Crystal, System, Functional, Kinetic energy of the TiO along the normal (at 10.48 fs) [eV], Kinetic energy of the TiO along the normal (at 22.87 fs) [eV], Kinetic energy of the TiO along the normal (at 38.42 fs) [eV], Kinetic energy of the TiO along the normal (at 58.07 fs) [eV], Kinetic energy of the TiO along the normal (at 86.14 fs) [eV], Kinetic energy of the TiO along the normal (at 119.82 fs) [eV]
"initially bare TiN(100), then modified (added O: 1.4 per nm²)", "recoil ejection of TiO from the surface, kick along the outward normal to the group TiO as a whole, which has 5 Ti-N bonds to the surface and whose Ti lies 1.66 Å below the highest atom, 0.71 nm² cell at 0 K, one trajectory after a recoil of 7.891 eV", r2SCAN molecular dynamics, 6.98, 4.85, 2.80, 1.50, 0.82, 0.48